the magnesium cadmium zinc oxide Mg₂CdZnO₄ (Pm) was studied in GGA-PBE, where its shortest Zn–neighbor distance in the first coordination shell equals 1.988 Å and its distance from Zn to its farthest first-shell neighbor equals 2.047 Å.
the magnesium zinc oxide MgZnO₂ (Pm) was studied in GGA-PBEsol, where its shortest Zn–neighbor distance in the first coordination shell equals 1.969 Å and its distance from Zn to its farthest first-shell neighbor equals 1.987 Å.
Within GGA-PBE, the magnesium zinc oxide Mg₂Zn₃O₅ (C2/m) is found to have a shortest Zn–neighbor distance in the first coordination shell of 2.139 Å and a distance from Zn to its farthest first-shell neighbor of 2.203 Å.
Within GGA-PBEsol, Mg6ZnO7 (C2/m) is found to have a shortest Zn–neighbor distance in the first coordination shell of 2.131 Å and a distance from Zn to its farthest first-shell neighbor of 2.138 Å.